Simulation summary

At the DFT-r2SCAN level, monoclinic Ga3In2N5 [C2] shows a hole conductivity effective mass (directional harmonic mean) of 0.274 mₑ.

According to DFT (LDA), a freestanding sheet of 2H-molybdenum ditelluride (1 layer) has a hole conductivity effective mass (directional harmonic mean) of 0.693 mₑ.

At the r2SCAN+D3(BJ)-ATM level, Al2In2P2AsSb [Pmm2] shows a hole conductivity effective mass (directional harmonic mean) of 0.207 mₑ, a polycrystalline shear modulus in the Voigt-Reuss-Hill approximation of 35.79 GPa, a Young's modulus E in the Hill approximation of 91.48 GPa, a highest zone-center phonon frequency of the computed cell of 389.1 1/cm, a Poisson's ratio (Hill) of 0.278 and an estimated Vickers hardness (empirical correlation) of 5.404 GPa.

At the AM05 level, rhombohedral TiMg2GeO6 [R3] shows a hole conductivity effective mass (directional harmonic mean) of 1.618 mₑ.